DFT results

According to GGA-PBEsol, hexagonal MoB$_2$ (P6$_3$/mmc) has a softest optical mode frequency at q = 0 (negative if unstable) of 119.3 cm^-1.

According to rev-vdW-DF2, trigonal Pb$_8$C$_7$Ge (P3m1) (external pressure of 4 GPa) has a density of states within about 0.4 eV of the Fermi energy of 0.200 states/eV per atom.